Computed values

Ni<sub>2</sub>PtAl<sub>3</sub> (#65) | DFT-r2SCAN | theoretical density 8.573 g/cm3 | mean NN distance 2.501 Å | lattice parameter along the a axis 4.134 Å | b 12.35 Å | lattice parameter c 2.986 Å | mean bond length between the Ni site and its 14 nearest neighbours 2.707 Å
Re<sub>2</sub>SSe<sub>3</sub> (#156) | r2SCAN+D3(BJ) | theoretical density 8.840 g/cm3 | mean NN distance 2.467 Å | lattice parameter along the a axis 3.361 Å | lattice parameter c 12.31 Å | mean bond length between the Re site and its 6 nearest neighbours 2.478 Å
CaCuZnGe<sub>2</sub> (#119) | DFT-r2SCAN | theoretical density 5.803 g/cm3 | mean NN distance 2.620 Å | lattice parameter along the a axis 4.128 Å | lattice parameter c 10.55 Å | mean bond length between the Ca site and its 16 nearest neighbours 3.260 Å
Fe<sub>3</sub>Cu<sub>5</sub> (#10) | DFT-PBEsol (remark: doubtful: the cells may be in different spin or electronic states, so their differences needn't come from the stated change) | theoretical density 8.857 g/cm3 | mean NN distance 2.472 Å | lattice parameter along the a axis 5.105 Å | b 3.482 Å | lattice parameter c 5.119 Å | conventional-cell β 91.32 degrees
Cu<sub>2</sub>HgGeSe<sub>3</sub>Te (#38) | DFT-r2SCAN | theoretical density 6.454 g/cm3 | mean NN distance 2.469 Å | lattice parameter along the a axis 8.371 Å | b 8.330 Å | lattice parameter c 11.29 Å
RbLiPtF<sub>6</sub> (#163) | DFT-r2SCAN | theoretical density 4.498 g/cm3 | mean NN distance 2.050 Å | lattice parameter along the a axis 5.246 Å | lattice parameter c 12.44 Å
Hf3TiRh4Si4 (P-1) | DFT-r2SCAN | theoretical density 10.00 g/cm3 | mean NN distance 2.511 Å | lattice parameter along the a axis 7.509 Å | b 7.515 Å | lattice parameter c 8.324 Å
PtSSe (P63mc) | r2SCAN+rVV10 | theoretical density 8.229 g/cm3 | mean NN distance 2.442 Å | lattice parameter along the a axis 3.627 Å | lattice parameter c 10.85 Å | mean bond length between the Pt site and its 6 nearest neighbours 2.453 Å
Y<sub>3</sub>Au (#63) | DFT-r2SCAN | theoretical density 6.698 g/cm3 | mean NN distance 2.986 Å | lattice parameter along the a axis 3.733 Å | b 12.65 Å | lattice parameter c 9.738 Å | mean bond length between the Au site and its 6 nearest neighbours 2.990 Å
Hf6InBi (Pm-3) | DFT-r2SCAN | theoretical density 13.21 g/cm3 | mean NN distance 2.858 Å | lattice parameter along the a axis 5.597 Å | mean bond length between the Hf site and its 14 nearest neighbours 3.253 Å
VNO2F6 (C2/m) | r2SCAN+D3(BJ) | theoretical density 2.879 g/cm3 | mean NN distance 1.589 Å | conventional-cell β 90.69 degrees
Bi4 S1 Se1 Te4 (C2/m), C2/m ordering, 67% unlike pairs | HSE06+D3 | theoretical density 7.454 g/cm3 | mean NN distance 2.907 Å | lattice parameter along the a axis 14.78 Å | b 8.554 Å | lattice parameter c 11.50 Å | conventional-cell β 116.7 degrees
ZrCrAl<sub>6</sub> (#123) | DFT-PBEsol | theoretical density 4.028 g/cm3 | mean NN distance 2.727 Å | lattice parameter along the a axis 3.857 Å | lattice parameter c 8.455 Å | mean bond length between the Zr site and its 12 nearest neighbours 2.883 Å
Co<sub>2</sub>Rh<sub>3</sub>Pt<sub>2</sub> (#12) | DFT-r2SCAN | theoretical density 14.24 g/cm3 | mean NN distance 2.614 Å | lattice parameter along the a axis 8.468 Å | b 3.807 Å | lattice parameter c 5.967 Å | conventional-cell β 97.93 degrees
NaCa<sub>2</sub>GaO<sub>4</sub> (#121) | DFT-PBEsol | theoretical density 3.352 g/cm3 | mean NN distance 2.029 Å | lattice parameter along the a axis 5.503 Å | lattice parameter c 7.748 Å | mean bond length between the Ca site and its 4 nearest neighbours 2.234 Å
GeH4 (Pmma) | rev-vdW-DF2 | theoretical density 1.890 g/cm3 | mean NN distance 1.078 Å | lattice parameter along the a axis 4.102 Å | b 5.425 Å | lattice parameter c 6.053 Å | shortest interatomic distance involving Ge 2.321 Å